Calculated properties

Compound, Symmetry, Case, Method, Remark, Result
AuGeSb, F-43m, -, OFR2, -, E_form 0.11 eV per atom
LaZrN2, R-3m, +0.75% (0001) biaxial strain, DFT-PBEsol, -, average DOS within approximately ±0.2 eV of the Fermi level 0.266 states/eV per atom; mean Fermi velocity ⟨vF⟩ 7.466 10⁵ m/s; E(ε) − E(0) 1.537 meV atom⁻¹; direction-averaged in-plane stress σip (positive for tension) 2.349 GPa
ZrPt7, Fm-3m, -, WC, -, average DOS within approximately ±0.2 eV of the Fermi level 1.029 states/eV per atom
Fe5Co6In, Immm, -, DFT-HSE06, -, computed bandgap 0.00 eV
Mg2TiS4, P-3m1, -, DFT-PBEsol, without LO-TO splitting, ω_max(Γ) 447 cm^-1
Hf5Ta, P-62m, -, DFT-HSE06, doubtful: it includes the strain energy of another functional's geometry, E_form 0.10 eV per atom
Sc6BC, P2/m, -1.6% biaxial strain in the (001) plane, DFT-r2SCAN, -, length of lattice vector a 5.976 Å; b 3.201 Å; cell length c 8.506 Å; ρ 3.019 g/cm³; average nearest-neighbor distance ⟨dNN⟩ 2.509 Å; shortest B nearest-neighbour distance 2.370 Å
CrAs2, P6_3/mmc, -, PET-OMat-S (machine-learned potential), -, shear modulus (VRH average) 30.76 GPa; Hill-averaged Young's modulus 82.86 GPa; elastic stiffness c11 96.11 GPa; elastic stiffness c12 64.89 GPa; elastic stiffness c13 74.93 GPa; elastic stiffness c33 278.5 GPa
In5GaP4Sb2, Pm, -, DFT-r2SCAN, -, computed bandgap 0.00 eV
Sr2YO3, P-3m1, P3m1 order with 33% unlike pairs, DFT-HSE06, -, computed bandgap 0.00 eV
BiGa2AlN4, I-4, -, DD-RSH-CAM, -, computed Eg^dir 2.010 eV
CrBrI2, Amm2, -, DFT-r2SCAN, not the ground state; doubtful, directional harmonic mean hole mass ⟨1/mh*⟩⁻¹ 1.234 m0